Calculated properties

According to DFT-HSE06, NaNiCo2F8 (Cmmm, No. 65) has a calculated minimum direct band gap of 0.55 eV.
At the DFT-r2SCAN level, Ho2Au (Pnma, No. 62) shows an interband ε2 at 3 eV of 9.5 and an interband ε2 at 5 eV of 5.5.
At the DFT-r2SCAN level, Mg2PdCuGe2 (Ibam, No. 72) shows a density of states at the Fermi level of 0.37 per eV per atom.
According to DFT-HSE06, FeO(O2)(SO4) (P-1, No. 2) has a calculated bandgap Eg for a single spin orientation of 2.11 eV.